First-principles data

Crystal & System & Method & Remark & Result \\
\hline
clean m-HfO$_{2}$(-111) & O atom (bonded to C) of intact adsorbed CO, surface concentration Γ = 0.76 nm⁻² & r2SCAN on r2SCAN+rVV10 geometries & - & Q$_{Bader}$ of O (ground state) -1.11 e \\
hydroxylated wz-ZnO(0001) (5.6 μ-OH nm⁻²) & surface O atom (bonded to H and Zn, and to Sn of the adsorbate; 0.7 Å above the adsorbate-free surface's top heavy atom) beside the adsorbed product of the step O-H* + SnI4 → O-SnI3* + HI, surface concentration Γ = 0.92 nm⁻² & r2SCAN on r2SCAN+rVV10 geometries & the slab has an unscreened polarization field; the product may have lower forms & Q$_{Bader}$ of O (ground state) -1.25 e; Q$_{Bader}$ of O (final state, incl. core-hole charge) -0.86 e \\
bare α-Al2O3(0001) & surface O atom (bonded to 3 Al, and to Si of the adsorbate; level with the adsorbate-free surface's top heavy atom; one of 3 alike) beside reacted SiCl2 (split into Si (on O) and 2 × Cl (on Al)), coverage 0.73 per nm² & r2SCAN on r2SCAN+rVV10 geometries & other products may be lower & Q$_{Bader}$ of O (ground state) -1.69 e; Q$_{Bader}$ of O (final state, incl. core-hole charge) -1.00 e; CLS_max − CLS_min for O 1s over like atoms (initial state) 0.21 eV \\
bare MgO(100) & O atom (bonded to C; accepting an H bond from O) of intact adsorbed hexafluoroacetylacetone (enol), coverage 0.71 per nm² & r2SCAN on r2SCAN+rVV10 geometries & at best metastable, as a reacted form is lower; a bond of the surface opens & Q$_{Bader}$ of O (ground state) -1.20 e; Q$_{Bader}$ of O (final state, incl. core-hole charge) -0.70 e; number of electrons gained by the adsorbate on core-hole formation from Bader analysis, which overestimates the charge transfer 0.16 \\
clean anatase TiO$_{2}$(101) & surface O atom (bonded to O and 2 Ti; 1.8 Å below the adsorbate-free surface's top heavy atom; one of 2 alike) beside reacted XeF2 (split into Xe (with no bond to the surface) and 2 × F (on Ti)), surface concentration Γ = 0.86 nm⁻² & r2SCAN on r2SCAN+rVV10 geometries & other products may be lower; less sure, as electrons probably drifted into a level that the hole pulls down & Q$_{Bader}$ of O (final state, incl. core-hole charge) -0.41 e \\
trimethylsilylated α-cristobalite SiO$_{2}$(101) (2.4 OSiMe3/nm², 2.4 OH/nm²) & O atom (in C5H5F3O2; bonded to H and C; donating an H bond to O) of reacted trifluoroacetylacetone (enol) (turned into C6H8F3O2 (with CH3 from the slab, on Si)), surface concentration Γ = 0.61 nm⁻² & r2SCAN on r2SCAN+rVV10 geometries & one of several forms of this termination; other products may be lower & Q$_{Bader}$ of O (ground state) -1.20 e; Q$_{Bader}$ of O (final state, incl. core-hole charge) -0.71 e; number of electrons gained by the adsorbate on core-hole formation from Bader analysis, which overestimates the charge transfer 0.15 \\